## SrO2 (space group I4/mmm)
PBE results
net magnetic moment: 0.00 μB/atom